DFT results

compound & symmetry & case & method & lattice constant c [Å] & density [g/cm³] & mean distance to the nearest neighbour [Å] & shortest distance from Sb to its first shell of neighbours [Å] & longest distance from Sb to its first shell of neighbours [Å] & mean transverse strain [%] \\
\hline
In5P4Sb & I-4m2 & +1% uniaxial strain parallel to [100] & DFT (PBEsol) & 29.81 & 5.004 & 2.585 & 2.760 & 2.762 & -0.279 \\